Simulation summary

| compound | space group | method | result |
|---|---|---|---|
| tetragonal Ga₃Zn₄Ca₂Si | P-4m2, #115 | DFT-r2SCAN | d_NN(Zn–Ga) 2.45 Å; d_NN(Zn–Si) 2.55 Å; d_NN(Ca–Ga) 3.16 Å |
| monoclinic Al₃GaW₃Ge₂ | C2, #5 | DFT-r2SCAN | d_NN(Ga–Al) 2.59 Å; d_NN(W–Ge) 2.61 Å; d_NN(Al–Ge) 2.62 Å |
| monoclinic Ta₂O₉S₂ | P2₁/c, #14 | DFT-r2SCAN | d_NN(S–O) 1.52 Å; d_NN(Ta–O) 1.89 Å |
| trigonal YCaKBr₆ | P-31c, #163 | r2SCAN+rVV10 | d_NN(Y–Br) 2.80 Å; d_NN(Ca–Br) 2.88 Å; d_NN(K–Br) 3.24 Å |